First-principles data

According to r2SCAN+rVV10, the reaction Mo(PhEt)2 → C16H19Mo* + H* (by C-H scission; Mo(PhEt)2 = bis(ethylbenzene)molybdenum) at a full inhibitor layer of aniline (bound by aniline → C6H6N* + ½ H2; 2.7 per nm²), less one molecule per cell, on clean W(110) surface (simulation cell cross-section 1.48 nm²) has an interatomic distance between the reacting carbon and hydrogen atoms at the transition state of 1.41 angstrom, an interatomic distance between the reacting hydrogen and tungsten atoms at the transition state of 1.86 angstrom and an interatomic distance between the reacting carbon and tungsten atoms at the transition state of 2.56 angstrom.
According to r2SCAN+rVV10, the reaction Ru(EtCp)2 → C14H17Ru* + H* (by C-H scission, on the surface's metal atoms; Ru(EtCp)2 = bis(ethylcyclopentadienyl)ruthenium) at a full inhibitor layer of aniline (bound by aniline → C6H6N* + ½ H2; 4.0 per nm²), less one molecule per cell, on (2×2) oxygen-covered Ru(0001) surface (¼ ML in threefold hcp sites) (simulation cell cross-section 1.76 nm²) has an interatomic distance between the reacting carbon and hydrogen atoms at the transition state of 1.63 angstrom, an interatomic distance between the reacting hydrogen and ruthenium atoms at the transition state of 1.71 angstrom and an interatomic distance between the reacting carbon and ruthenium atoms at the transition state of 2.19 angstrom.
According to r2SCAN+rVV10, the reaction NiCp2 → C10H9Ni* + H* (by C-H scission; NiCp2 = bis(cyclopentadienyl)nickel) at a full inhibitor layer of aniline (bound by aniline → C6H6N* + ½ H2; 5.4 per nm²), less one molecule per cell, on clean Cu(111) surface (simulation cell cross-section 1.48 nm²) has an interatomic distance between the reacting carbon and hydrogen atoms at the transition state of 1.86 angstrom, an interatomic distance between the reacting hydrogen and copper atoms at the transition state of 1.52 angstrom and an interatomic distance between the reacting carbon and copper atoms at the transition state of 1.96 angstrom.
According to r2SCAN+rVV10, the reaction Ru(EtCp)2 → C14H17Ru* + H* (by C-H scission; Ru(EtCp)2 = bis(ethylcyclopentadienyl)ruthenium) at a full inhibitor layer of (dimethylamino)trimethylsilane (bound by SiMe3(NMe2) → SiC5H14N* + ½ H2; 2.0 per nm²) on bare Rh(111) (0.99 nm² cell) (remark: r2SCAN+rVV10's magnetism here may be an artefact) has an interatomic distance between the reacting carbon and hydrogen atoms at the transition state of 1.49 angstrom, an interatomic distance between the reacting hydrogen and rhodium atoms at the transition state of 1.63 angstrom and an interatomic distance between the reacting carbon and rhodium atoms at the transition state of 2.25 angstrom.